Simulation summary

Formula  Symmetry  Case  Theory  Lowest optical phonon at the zone centre (negative if imaginary) [cm⁻¹]
tetragonal TiIn  P4/mmm, No. 123  with the lattice vectors of TiAl  PBEsol  218.7
hexagonal CdAl2SnO6  P-6m2, No. 187  -  MACE-MPA-0 (machine-learned potential)  -271.9